Calculated properties

With PBEsol ΔSCF on r²SCAN+rVV10 geometries, we obtain for a Cl atom (bonded to W, and to Ru of the surface; one of 4 alike) of intact adsorbed WCl5 on bare (110) face of RuAl (adsorbed at an areal density of 1.00/nm²) (remark: its lab check passed, but had no case like this; at best metastable, as a reacted form is lower) a core-level Cl 2p3/2 binding energy (from the Fermi level, calibrated to one measured line) of 198.64 eV. With scalar-relativistic LDA, we obtain for the technetium–indium neutral-atom pair in isolation (lowest-lying state found, measured from the free-atom dissociation limit) (remark: not checked against measurements) an interaction energy (2.4 Å apart) of -2.515 eV.